First-principles data

A (001) film of CsHg2GaSe4 (about 9 Å thick (on the ordered crystal's own axes), with Zn for the outermost Hg) was studied in DFT (PBEsol), where its valence band maximum below the vacuum level equals 5.69 eV.
The (100) surface of AgCd2AlS4 (space group I-42m) (11.5 Å film) was studied in DFT (PBEsol), where its valence band maximum below the vacuum level equals 6.34 eV.
Within DFT (PBEsol), CuLaO$_3$(001) (space group P2$_1$/c) (12.5 Å film) is found to have a valence band maximum below the vacuum level of 4.90 eV.
A 2D form of HfS$_2$ (space group R$\bar{3}$m) (4 layers) was studied in DFT (LDA), where its valence band maximum below the vacuum level equals 6.50 eV.
The neutral Hf vacancy ($\mathrm{V_{Hf}}$) (site 3 of 3) in a sheet of ordered Hf$_{0.75}$Zr$_{0.25}$S$_{0.5}$Se$_{1.5}$ (36-atom cell) was studied in DFT (r2SCAN), where its valence band maximum below the vacuum level equals 6.24 eV.
Within hybrid DFT (HSE06), the (110) surface of Mg2SeTe (space group I-42d) (13.1 Å film) is found to have a valence band maximum below the vacuum level of 6.50 eV.
Within HSEsol, VRb$_2$F$_2$Cl$_4$(110) (space group C2/m) (22.4 Å film) is found to have a valence band maximum below the vacuum level of 7.62 eV.
The (100) surface of FeSO4 (space group Pmn21) (5.9 Å film) was studied in hybrid DFT (HSE06) (remark: not the ground state), where its valence band maximum below the vacuum level equals 7.14 eV.
Within HISS, a slab model of the (001) surface of CsBH$_4$ (about 14 Å thick (on the ordered crystal's own axes), with Cl for the outermost H) is found to have a valence band maximum below the vacuum level of 5.72 eV.
The (110) surface of SrSb2 (space group P21/m) (6.4 Å film) was studied in DFT (r2SCAN), where its valence band maximum below the vacuum level equals 4.28 eV.
Within TPSS, PtRb$_2$H$_6$(110) (space group Fm$\bar{3}$m) (11.9 Å film) is found to have a valence band maximum below the vacuum level of 5.65 eV.
Within DFT (LDA), HgSb$_2$(110) (space group I4$_1$/amd) (8.2 Å film) is found to have a valence band maximum below the vacuum level of 4.44 eV.
Within r²SCAN+SOC, La$_2$MgP$_2$(101) (space group P4/mbm) (10.6 Å film) is found to have a valence band maximum below the vacuum level of 3.05 eV.
A 2D form of ZrTeHI was studied in HSEsol (remark: doubtful), where its valence band maximum below the vacuum level equals 4.85 eV.
The (010) surface of KAuCdS2 (space group P2/c) (16.0 Å film) was studied in vdW-DF-C09, where its valence band maximum below the vacuum level equals 4.86 eV.
ordered Mg$_{0.2}$Cd$_{0.4}$Zn$_{0.4}$S(010) (space group Cm) (7.9 Å film) was studied in r²SCAN+D4, where its valence band maximum below the vacuum level equals 6.38 eV.